(0001) surface of β-Si$_3$N$_4$ covered with NH$_2$ (6.0 nm⁻²) and NH (6.0 nm⁻²), reaction N-H* + ZnMe2 → N-ZnMe* + CH4 (first ligand exchange), lateral cell size 1.50 nm²; HSE06-D3(BJ)//r2SCAN+rVV10; lowest unoccupied level of the slab (after the step, with any gaseous product gone, relative to vacuum): -0.85 eV